DFT results

According to rev-vdW-DF2 with spin-orbit coupling, an antiparallel bilayer of WS2 on MoS2 in AbA BaB stacking (sites lettered from the bottom, anions in capitals, strained to a common lattice) (remark: not checked against measurements) has a valence band maximum relative to the vacuum above (at Γ) of -5.621 eV, a share of the valence band maximum on layer 1 from the bottom of 42 %, a share of the valence band maximum on layer 2 from the bottom of 58 %, a conduction band minimum relative to the vacuum above (at K) of -4.396 eV, a share of the conduction band minimum on layer 1 from the bottom of 100 % and a share of the conduction band minimum on layer 2 from the bottom of 0.00 %.

At the LAK on r2SCAN geometries level, an O atom (bonded to 1 In, 1 Ga and 1 Zn; 3.77 Å from the defect) at an O vacancy (charge 0; the missing O was bonded to 1 In, 2 Ga and 1 Zn; nearest metals In at 1.6 Å, Zn at 2.0 Å, Ga at 2.3 Å, Ga at 2.5 Å and Ga at 2.8 Å) in amorphous InGaZnO4 (remark: such values missed their lab check; a learned potential made the glass; the sign means little, as η is near 1) shows a quadrupole coupling C_Q of ¹⁷O of -4.16 MHz.

At the PBEsol on r2SCAN geometries level, interstitial Cu in amorphous CaMgSi₂O₆ (charge state q = 0, lowest-energy site per supercell, averaged over supercells) (remark: not checked against measurements; a learned potential made the glass) shows a solution energy (against bulk Cu) of 2.87 eV and a solution energy (against a free Cu atom) of -1.21 eV.

According to rev-vdW-DF2, Co in place of one Ir atom 2.2 Å below the Ir(111) surface has a height of Co above the clean surface's top atoms of -2.20 Å, a displacement of Co from the lattice site of 0.02 Å, a distance from Co to the nearest Ir of 2.65 Å, a Bader charge of Co of 0.46 e and a largest displacement of a host atom of 0.07 Å.

At the a mean-field microkinetic model on RPBE//rev-vdW-DF2 (worse than guessing on published processes) level, thermal (plasma-free) ALD of Ru on Ru(0001), Ru(Me-amd)2(CO)₂ + B₂H₆ chemistry (doses: 10 Pa for 2 s then 100 Pa for 10 s, with 5 s purges, Me-amd: N,N'-dimethylacetamidinate) (remark: this model missed its lab check; the model has no sink for the precursor's carbon, so any that stays limits growth; no growth of Ru, with solid B favoured; that may be false, as this functional puts deposition too far uphill) shows a net Ru growth per cycle (100 °C) of 0.00 atoms/nm², a net Ru growth per cycle (200 °C) of 0.00 atoms/nm², a net Ru growth per cycle (300 °C) of 0.00 atoms/nm² and a net Ru growth per cycle (400 °C) of 0.00 atoms/nm².

At the r2SCAN+rVV10 level, the reaction Cu* + pyridine(g) → Cu(py)* (py = pyridine) at a top Cu atom (originally bonded to 3 I) on CuI surface with (110) orientation (simulation cell with a 1.52 nm² cross-section parallel to the surface) (remark: not checked against measurements; includes a rearrangement of the surface) shows a reaction energy of the ligand's uptake of -1.07 eV.

According to transition-state theory with Eckart tunneling on PBE0-D3(BJ)//ωB97X-D3(BJ), gas-phase ligand exchange between MoCl₄ and Zn(C₂H₅)₂ to form Mo(C₂H₅)Cl₃ and Zn(C₂H₅)Cl (remark: not checked against measurements; a lower saddle may exist; overstated, as the saddle lies below the reactants) has a log10 of the rate constant in cm³ molecule⁻¹ s⁻¹ (100 °C, high-pressure limit) of -14.5, a log10 of the rate constant in cm³ molecule⁻¹ s⁻¹ (200 °C, high-pressure limit) of -14.7, a log10 of the rate constant in cm³ molecule⁻¹ s⁻¹ (300 °C, high-pressure limit) of -14.8 and a log10 of the rate constant in cm³ molecule⁻¹ s⁻¹ (400 °C, high-pressure limit) of -14.8.

According to PBEsol on rescaled r2SCAN geometries, the bound vacancy–sulfur pair in Mo (molybdenum) (space group Im3̄m) (exposed to H₂S and H₂ at 1 bar each, equilibrium vacancy population, compound formation suppressed) (remark: not checked against measurements) has a log10 of the solubility in S atoms per host atom (100 °C) of -14.0, a log10 of the solubility in S atoms per host atom (400 °C) of -8.2 and a log10 of the solubility in S atoms per host atom (800 °C) of -5.3.

According to ωB97M(2)//PBE0-D3(BJ), the gas-phase reaction Mg(hfac)2 + H2O → Mg(OH)(hfac) + Hhfac (hfac: hexafluoroacetylacetonato) (remark: not checked against measurements) has a reaction enthalpy at 298 K of 158.0 kJ/mol.

At the optB88-vdW on rev-vdW-DF2 geometries level, an ordered monolayer of the amine C6H7N (R-NH2 → RNH2*, R = phenyl) on clean monoclinic HfO₂(1̄11) (coverage 4.58 molecules nm⁻², 2 per surface cell) (remark: not checked against measurements; protons moved, so the layer isn't quite the equation's product) shows a reaction energy per molecule (from the uncoated surface and the gas, negative if favourable) of -1.40 eV.

According to PBE0-D3(BJ) on r2SCAN+rVV10 geometries, one He atom in AlN in non-crystalline form (lowest-energy site in one cell, centered 2.47 Å from the nearest atom of the pristine glass, shortest contact He–Al 2.49 Å) (remark: not checked against measurements; a learned potential made the glass) has a solution energy (from the free gas, negative if bound) of 0.22 eV.

At the B2GP-PLYP-D3(BJ)//ωB97X-D3(BJ) level, the gas-phase dissociative electron attachment e⁻ + Ru(OMe)2 → Ru(OMe)⁻ + OCH3 (remark: not checked against measurements; a ground state's spin is unsure) shows a thermochemical threshold energy at 0 K of 2.56 eV.